Calculated properties

Al2ZnW (space group I-4m2), +2% biaxial strain in the (001) plane, other dimensions held by HSE06 -> lowest zone-centre optic mode frequency (negative when imaginary) 137.5 cm⁻¹
B4AlP3As2 (space group R3m) by PET-MAD-S 1.6 (machine-learned potential) -> lowest zone-centre optic mode frequency (negative when imaginary) 88.67 cm⁻¹
Bi2Sc3S (space group Immm) by r2SCAN -> lowest zone-centre optic mode frequency (negative when imaginary) 35.47 cm⁻¹
ordered Sc0.25In0.25Al0.5N (space group P-4m2), at 10 GPa by PBEsol -> lowest zone-centre optic mode frequency (negative when imaginary) 110.4 cm⁻¹, isotropic average of the lattice thermal conductivity tensor at room temperature 58.75 W/(m K), lattice thermal conductivity perpendicular to the c axis at room temperature 78.30 W/(m K), lattice thermal conductivity in the c direction at room temperature 19.64 W/(m K), direction-averaged lattice contribution to the thermal conductivity at room temperature with every element isotopically pure 58.95 W/(m K)